Computed values

Crystal, Space group, Functional, Remark, Result
monoclinic In2NiSr8, C2/m, DFT (r2SCAN), -, DOS at EF 0.62 per eV per atom
La8RuIrPd2, P2/m, DFT (r2SCAN), -, La 5d electron count per atom (filled states) 2.1; centre of gravity of the occupied La 5d states with respect to the Fermi energy -1.70 eV; La 4f electron count per atom (filled states) 0.2; centre of gravity of the occupied La 4f states with respect to the Fermi energy -2.05 eV; Ru 4d electron count per atom (filled states) 7.4; centre of gravity of the occupied Ru 4d states with respect to the Fermi energy -2.19 eV
orthorhombic Ga5Pd3Y2, Ibam, DFT (r2SCAN), -, width of the energy range where the principal components of Re ε differ in sign 0.00 eV; mean imaginary part of the interband dielectric function from 800 to 2500 nm 44
cubic AgF6Fr2In, Fm-3m, DFT (r2SCAN), -, VB1–VB2 splitting 0.00 eV
monoclinic SSeTeZr, P21/m, r2SCAN+rVV10, -, Zr 4d electron count per atom (filled states) 2.8; Te 5s electron count per atom (filled states) 1.9; centre of gravity of the occupied Te 5s states with respect to the Fermi energy -11.01 eV; Te 5p electron count per atom (filled states) 4.0; centre of gravity of the occupied Te 5p states with respect to the Fermi energy -2.88 eV; Se 4p electron count per atom (filled states) 4.4
hexagonal CuS, -, DFT (r2SCAN), -, reflectance at 450 nm 29 %; reflectance at 550 nm 19 %; reflectance at 633 nm 12 %; reflectance at 650 nm 11 %
cubic Ca3CdF8, Pm-3m, DFT (r2SCAN), -, n-type DOS effective mass 0.59 m_e; effective conduction band density of states (300 K) 1.1e+19 cm^-3; splitting between the lowest and second-lowest conduction bands 2.51 eV; hole effective mass 2.8 m_e; hole DOS mass mdh 6.0 m_e; effective density of states for holes at room temperature 3.7e+20 cm^-3
tetragonal GeNiRhZn, I-4m2, DFT (r2SCAN), elastically unstable, density 9.74 g/cc
monoclinic C11H12F3NO2, P21, r2SCAN+rVV10, -, N 2p electron count per atom (filled states) 2.5; band center ε_2p − E_VBM of occupied N states -6.79 eV; F 2p electron count per atom (filled states) 5.2; band center ε_2p − E_VBM of occupied F states -5.84 eV
triclinic Cu6MnS10Y4, P-1, DFT (r2SCAN), -, average net Bader charge per Y atom 2.02 e; average net Bader charge per Cu atom 0.46 e; average net Bader charge per Mn atom 1.27 e; average net Bader charge per S atom -1.21 e
LaMg3Ru, P21/m, DFT (r2SCAN), -, width of the energy range where the principal components of Re ε differ in sign 0.00 eV; mean imaginary part of the interband dielectric function from 800 to 2500 nm 46
tetragonal At2Na4O, I4/mmm, r2SCAN+rVV10, -, ⟨V_Bader⟩(Na) 9.7 Å³; ⟨V_Bader⟩(O) 22.4 Å³; ⟨V_Bader⟩(At) 58.2 Å³
rhombohedral Ag2Ga2Mg, R-3m, DFT (r2SCAN), -, DOS at EF 0.27 per eV per atom
cubic Al4Ca3Cu4, I-43m, DFT (r2SCAN), -, reflectance at 450 nm 59 %; reflectance at 550 nm 62 %; reflectance at 633 nm 64 %; reflectance at 650 nm 65 %
rhombohedral Ag17Sr2, R-3m, DFT (r2SCAN), -, electric field gradient (EFG) Vzz at strontium nuclei 1.63 ×10²¹ V/m²; asymmetry parameter of the electric field gradient at Sr 0.00; magnitude of the Sr quadrupole coupling constant 12.0 MHz; highest pure quadrupole resonance frequency of strontium 2.00 MHz
monoclinic CaMgSn, P21/m, DFT (r2SCAN), -, formation energy relative to the convex hull 0.0 meV/atom; crystal binding energy relative to isolated atoms 3.00 eV atom⁻¹; density 3.77 g/cc; formation energy with SOC -0.648 eV atom⁻¹
orthorhombic Al2CeO6Yb, Imm2, r2SCAN+U, -, cell volume per atom 10.3 Å3/atom
YbAsS, Pnma, DFT (r2SCAN), -, electric field gradient (EFG) Vzz at arsenic nuclei -14.3 ×10²¹ V/m²; asymmetry parameter of the electric field gradient at As 0.60; magnitude of the As quadrupole coupling constant 107 MHz; highest pure quadrupole resonance frequency of arsenic 56.8 MHz
tetragonal Co13InLa6, I4/mcm, DFT (r2SCAN), -, La 5d electron count per atom (filled states) 2.3; centre of gravity of the occupied La 5d states with respect to the Fermi energy -1.58 eV; La 4f electron count per atom (filled states) 0.2; centre of gravity of the occupied La 4f states with respect to the Fermi energy -1.14 eV; Co 3d electron count per atom (filled states) 7.7; centre of gravity of the occupied Co 3d states with respect to the Fermi energy -2.64 eV
trigonal Ba3N4O9Si6, P3, DFT (r2SCAN), -, ratio of bulk to shear moduli (K/G) 1.63; longitudinal sound velocity 6.37 km s⁻¹; speed of sound (transverse waves) 3.70 km s⁻¹; average elastic wave velocity vm 4.11 km s⁻¹; ΘD 506 K; minimum lattice thermal conductivity κ_min 1.3 W m-1 K-1
ullmannite-type IrSbSe, P213, DFT (r2SCAN), -, enthalpy of formation -0.55 eV atom⁻¹
tetragonal FNTi, P4/nmm, DFT (r2SCAN), -, ⟨V_Bader⟩(Ti) 7.8 Å³; ⟨V_Bader⟩(N) 13.8 Å³; ⟨V_Bader⟩(F) 13.4 Å³
TiVC, Pnma, DFT (r2SCAN), -, unscreened Drude plasma energy 3.57 eV; lowest principal unscreened plasma frequency 2.38 eV; lowest plasmon excitation energy 17.35 eV; opaque-surface solar absorptance α_sol 47 %; luminous transmittance of a 10 nm thick film 23 %; width of the energy range where the principal components of Re ε differ in sign 0.00 eV
Ti3NbPd, C2/m, DFT (r2SCAN), -, DOS at EF 1.13 per eV per atom